First-principles data

crystal, symmetry, system, theory, remark, substitutional energy [eV]
delafossite silver indium oxide, -, "arsenic incorporated on the indium sublattice, substitution level 1/7", PET-OMat-S (machine-learned potential), -, 1.91
NaGaO2 (sodium gallate), "I-42d, no. 122", "magnesium incorporated on the sodium sublattice, substitution level 1/8", DFT-LDA, doubtful: it includes the strain energy of another functional's geometry, 0.17
CaPbF6 (calcium hexafluoroplumbate), "Fm-3m, no. 225", "vanadium incorporated on the lead sublattice, substitution level 1/4", HSE06 hybrid DFT, doubtful: it includes the strain energy of another functional's geometry, -5.46
MoNi2Si3, "R3m, no. 160", "antimony incorporated on the silicon sublattice (site 2 of 3), substitution level 1/12", GGA-PBEsol, -, 1.47
PdIn, "Pm-3m, no. 221", "lutetium incorporated on the indium sublattice, substitution level 1/16", HSE06 hybrid DFT, -, -1.17
Na3MoCl6 (sodium hexachloromolybdate(III)), "P-31c, no. 163", "vanadium incorporated on the molybdenum sublattice, substitution level 1/4", BEEF-vdW, -, -1.35
Ta7WC4, Pm, "Mo substituting for Ta (site 5 of 7), 1 in 14", PET-OMAD-S (machine-learned potential), -, 0.74
Ba4SrAu, "P2_1/m, no. 11", "gallium incorporated on the gold sublattice, substitution level 1/4", r2SCAN+D3(BJ)-ATM, "doubtful: the cells may be in different spin or electronic states, so their differences needn't come from the stated change", 0.15
K2NaIrCl6, "I4/m, no. 87", "iodine incorporated on the chlorine sublattice (2-fold site), substitution level 1/18", rev-vdW-DF2, doubtful: it includes the strain energy of another functional's geometry, 0.87
Cs3CdCl5, "I4/mcm, no. 140", "gallium incorporated on the cadmium sublattice, substitution level 1/4", r2SCAN meta-GGA, -, 1.44
Tl2TiFCl4, "P4/mmm, no. 123", "selenium incorporated on the chlorine sublattice, substitution level 1/16", HSE06 hybrid DFT, -, 1.81
A15 Cr3Ge, -, "manganese incorporated on the germanium sublattice, substitution level 1/8", r2SCAN meta-GGA, -, 1.00
zinc metagermanate ilmenite, -, "zirconium incorporated on the zinc sublattice, substitution level 1/8", PET-OMAD-S (machine-learned potential), -, -2.35
K8Na3Tl13, "R-3m, no. 166", "barium incorporated on the potassium sublattice (12-fold site), substitution level 1/8", GGA-PBEsol, -, -0.60
BaSrMgIn, "F-43m, no. 216", "zinc incorporated on the magnesium sublattice, substitution level 1/8", GGA-PBEsol, -, -0.12
LiSrBi, "P4/nmm, no. 129", "cadmium incorporated on the lithium sublattice, substitution level 1/8", r2SCAN meta-GGA, -, 1.42
ScPd5As, "P4/mmm, no. 123", "silicon incorporated on the arsenic sublattice, substitution level 1/4", r2SCAN-L, doubtful: it includes the strain energy of another functional's geometry, -0.69
monoclinic tungsten trioxide, "P2_1/c, no. 14", "lead incorporated on the tungsten sublattice (site 2 of 2), substitution level 1/8", rVV10, doubtful: it includes the strain energy of another functional's geometry, 9.49
hexagonal tungsten mononitride, "P-6m2, no. 187", "cobalt incorporated on the tungsten sublattice, substitution level 1/18", r2SCAN meta-GGA, -, -1.10
KBrF4 (potassium tetrafluorobromate), "I4/mcm, no. 140", "barium incorporated on the potassium sublattice, substitution level 1/4", SevenNet-0+D3(BJ) (machine-learned potential), doubtful: it relaxed to a cell whose proportions differ from the given one's by over 8%, -4.36
WSnS2Se2, P-6m2, "Pb substituting for Sn, 1 in 4", BEEF-vdW, -, 0.47
Ga2AlN3, Cc, "Cd substituting for Al, 1 in 6", OFR2, doubtful: it includes the strain energy of another functional's geometry, 5.69
MgZr3Ti2, P4/mmm, "In substituting for Mg, 1 in 4", r2SCAN+rVV10, -, -0.93
Sr3Ga2Al2, "C2/m, no. 12", "cadmium incorporated on the aluminum sublattice, substitution level 1/8", r2SCAN meta-GGA, -, 0.22